rock-salt CrN (Fm-3m, no. 225) by HSEsol -> highest phonon at Γ with LO-TO splitting 708 cm⁻¹, LO phonon at Γ 708 cm⁻¹
cubic TlCl (Pm-3m, no. 221) by r2SCANh -> highest phonon at Γ with LO-TO splitting 163 cm⁻¹, LO phonon at Γ 163 cm⁻¹; vs expt.: zone-centre LO phonon 158 cm⁻¹ (infrared reflectivity oscillator fit)
rock-salt SrSe (Fm-3m) by r2SCAN+D4 -> highest phonon at Γ with LO-TO splitting 204 cm⁻¹, LO phonon at Γ 204 cm⁻¹; vs expt.: zone-centre LO phonon 201 cm⁻¹
zinc-blende ZnSe (F-43m, no. 216) by PBE+D3 -> highest phonon at Γ with LO-TO splitting 247 cm⁻¹, LO phonon at Γ 247 cm⁻¹; vs expt.: zone-centre LO phonon 253 cm⁻¹ (Raman scattering)
orthorhombic ZrSnS3 (Pnma, no. 62) by revPBE (remark: it relaxed far from the starting structure) -> highest phonon at Γ with LO-TO splitting 317 cm⁻¹
diamond-cubic Ge (Fd-3m) by BLYP (remark: the same as without the splitting, since it has no polar mode) -> highest phonon at Γ with LO-TO splitting 248 cm⁻¹; vs expt.: zone-centre LO phonon 301 cm⁻¹ (300 K)
zinc-blende CuCl (F-43m) by PBE0 -> highest phonon at Γ with LO-TO splitting 197 cm⁻¹, LO phonon at Γ 197 cm⁻¹; vs expt.: zone-centre LO phonon 220 cm⁻¹
scheelite-type PbMoO4 by r2SCANh -> highest phonon at Γ with LO-TO splitting 913 cm⁻¹
orthorhombic YFeO3 (Pnma) by r2SCAN+U (remark: with HSE06's ε∞) -> highest phonon at Γ with LO-TO splitting 673 cm⁻¹
inverse spinel NiFe2O4 (Imma, no. 74) by PBE+D3 (remark: D3 may have made this false; the same as without the splitting, since it is a metal in PBE+D3) -> highest phonon at Γ with LO-TO splitting 614 cm⁻¹
rock-salt CaS (Fm-3m, no. 225) by B3LYP -> highest phonon at Γ with LO-TO splitting 342 cm⁻¹, LO phonon at Γ 342 cm⁻¹; vs expt.: zone-centre LO phonon 342 cm⁻¹
C (Fd-3m) by MS2 (remark: the same as without the splitting, since it has no polar mode) -> highest phonon at Γ with LO-TO splitting 1366 cm⁻¹; vs expt.: zone-centre LO phonon 39.9 THz (diamond, 300 K, degenerate TO/LO mode, Raman spectroscopy)
pyrochlore Nd2Zr2O7 by r2SCAN0 -> highest phonon at Γ with LO-TO splitting 777 cm⁻¹
3C-SiC (F-43m, no. 216) by BLYP -> highest phonon at Γ with LO-TO splitting 928 cm⁻¹, LO phonon at Γ 928 cm⁻¹; vs expt.: zone-centre LO phonon 972.7 cm⁻¹ (3C, single crystal, 298 K, zero-pressure value of fit to pressure-dependent data, Raman scattering)
rhombohedral RbClO3 (R3m, no. 160) by LDA -> highest phonon at Γ with LO-TO splitting 1019 cm⁻¹
AlSb (F-43m) by B3LYP -> highest phonon at Γ with LO-TO splitting 329 cm⁻¹, LO phonon at Γ 329 cm⁻¹; vs expt.: zone-centre LO phonon 339.6 cm⁻¹ (zincblende, 300 K, infrared reflection or Raman)
tarapacaite (K2CrO4) by PBEsol -> highest phonon at Γ with LO-TO splitting 977 cm⁻¹
Ti2AlC MAX phase (P63/mmc, no. 194) by rev-vdW-DF2 (remark: the same as without the splitting, since it is a metal in rev-vdW-DF2) -> highest phonon at Γ with LO-TO splitting 649 cm⁻¹
rock-salt YbTe by AM05 (remark: the same as without the splitting, since it is a metal in AM05) -> highest phonon at Γ with LO-TO splitting 123 cm⁻¹; vs expt.: zone-centre LO phonon 145 cm⁻¹ (IR)
orthorhombic K4Nb6O17 (Pna21, no. 33) by r²SCAN -> highest phonon at Γ with LO-TO splitting 937 cm⁻¹
chalcostibite CuSbS2 (Pnma) by PBE -> highest phonon at Γ with LO-TO splitting 323 cm⁻¹
cubic SrTiO3 by HSEsol -> highest phonon at Γ with LO-TO splitting 805 cm⁻¹
sulvanite Cu3VS4 (P-43m) by r²SCAN -> highest phonon at Γ with LO-TO splitting 459 cm⁻¹
Ta2AlC MAX phase (P63/mmc, no. 194) by vdW-DF-cx (remark: the same as without the splitting, since it is a metal in vdW-DF-cx) -> highest phonon at Γ with LO-TO splitting 677 cm⁻¹